Computed values

The (0001) surface of Ta2W3Mo2 in R-3m (12.9 Å film) was studied in r2SCAN, where its electronic DOS in a window of about ±0.2 eV centered on the Fermi energy equals 0.780 states/eV per atom.

Within LDA, Rb3NbS2Te2 in Fmm2 is found to have a volume per atom of 34.8 Å3/atom.

The (10-10) surface of Y6GaSb2 in P-62m (14.1 Å film) was studied in r2SCAN, where its E_surf equals 0.86 J/m^2.

MgNbPt2 in P4/mmm was studied in WC (remark: doubtful), where its avg. Fermi velocity vF equals 5.877 10⁵ m/s.